Computed values

Task: estimate the r²SCAN+D3(BJ)-ATM result for a neutral Pt-on-Se antisite (site 2 of 3) in a sheet of PtTa2Se6 (27-atom cell).
Answer: near-Fermi-level density of states (DOS, window half-width ≈ 0.4 eV) 0.153 states/eV per atom

Q: What does rev-vdW-DF2 give for Hf2TiNi4Si4 (Immm, no. 71)?
A: The near-Fermi-level density of states (DOS, window half-width ≈ 0.4 eV) is 0.430 states/eV per atom.

Q: What does RPA@r²SCAN give for PdPtCu2O4 (P2/m, no. 10)?
A: The mixing enthalpy with respect to R-3m PtCuO2 and R-3m PdCuO2 is -7.815 meV per atom.

Q: What does hybrid DFT (HSE06) give for a (10-10) slab of Mg2Si (magnesium silicide) (P-62m, no. 189) (t_film = 18.2 Å)?
A: The E_vac − EF is 3.7 eV.

Task: estimate the DFT (LDA) result for a sheet of H3CdSI3 (P1) (2 layers).
Answer: hole effective mass (harmonic mean over directions) 1.355 m₀

Q: What does BEEF-vdW give for the neutral Se vacancy (site 5 of 7) in Hf3Sn2S3Se7 (P3m1, no. 156) (periodic cell with 45 atoms)?
A: The calculated largest Eg near the Fermi energy is 0.465 eV and the calculated E_LUMO − E_HOMO is 0.465 eV.

Task: estimate the PET-OMAD-S (machine-learned potential) result for LaAu2AgAl2 (P-3m1, no. 164).
Answer: average volume per atom 20 Å^3/atom

Q: What does vdW-DF2 give for Cu7Ge (Immm, no. 71)?
A: The near-Fermi-level density of states (DOS, window half-width ≈ 0.4 eV) is 0.280 states/eV per atom.